DFT results

rev-vdW-DF2 run on CCC(C)O adsorbed on Ru(10-11) finished: closest C(ads)–Ru(surf) contact = 2.03 angstrom, longest carbon-carbon bond length in the adsorbate = 1.50 angstrom, C-O bond length of the adsorbed species = 1.21 angstrom